Computed values

| formula | space group | system | functional | remark | result |
|---|---|---|---|---|---|
| La3PS2 | C2/m, #12 | - | DFT-PBEsol | - | volume 25 Å³/atom |
| AlMo2Ti | F-43m, #216 | - | PET-OMat-S (machine-learned potential) | - | lowest optical phonon at the zone centre (negative if imaginary) 166.4 cm⁻¹ |
| V6AlGe | Pm-3 | neutral Ge vacancy, 32-atom cell | DFT-r2SCAN | - | mean outward shift of the defect site's first shell of neighbours 0.016 Å; largest shift of a host atom 0.021 Å |
| BiIn2P(110) surface | I-42d, #122 | 4.5 Å thick | GW (G0W0@r²SCAN) | - | calculated band gap 2.5 eV |
| C3Ti2V(100) surface | I4/mmm, #139 | 9.0 Å thick | DFT (LDA) | - | work function 4.3 eV |
| TiSn2S6 | - | Sc substituting for Ti in a sheet, 1 in 4 | DFT-r2SCAN | - | lattice constant a 6.277 Å; height between the outermost atoms 2.955 Å; mean distance from the doped site to its 6 nearest neighbours 2.602 Å; change in area per atom 0.416 % |
| MnS6TiZr2 | R3, #146 | cadmium substitutional on manganese (Cd_Mn), 1 of 4 replaced | DFT-HSE06 | doubtful | net spin moment of the cell 9.003 μB; largest spin moment on one atom 4.314 μB |
| La2Ni3AgSi4 | P-4m2 | neutral Ni vacancy (4-fold site), 30-atom cell, from the pure elements | DFT-r2SCAN | - | formation energy 1.1 eV |
| In3Ti4 | P63/m, #176 | - | DFT-r2SCAN | - | formation energy -0.1 eV/atom |
| SSe2Te2Zn5(010) surface | Cm, #8 | 4.1 Å thick | SOGGA | doubtful: it includes the strain energy of another functional's geometry | surface energy 0.3 J/m2 |
| Cd2HgTe6Zn3 | Cm, #8 | - | DFT-r2SCAN | - | hole mass (harmonic mean over directions) 0.224 m_e |
| AlLa12Lu2O4Y | Pmm2, #25 | - | MACE-MPA-0 (machine-learned potential) | - | bulk modulus 56 GPa |
| CaMg3Zn | P21/m, #11 | - | DFT-PBEsol | - | volume 24 Å³/atom |
| YRh2GaSi | P4/nmm | - | DFT-PBEsol | - | elastic constant C33 203.9 GPa; elastic constant C44 50.80 GPa; Poisson's ratio (Hill average) 0.369; longitudinal speed of sound in a polycrystal 5.281 km/s; transverse speed of sound in a polycrystal 2.407 km/s; elastic Debye temperature 316.3 K |
| In4Ir3Rh(100) surface | I4/mmm, #139 | 4.6 Å thick | DFT-HSE06 | doubtful | density of states within about 0.2 eV of the Fermi level 0.571 states/eV per atom |
| AuBiSr(11-20) surface | P63mc, #186 | 7.2 Å thick | mTASK | - | electron affinity 2.8 eV |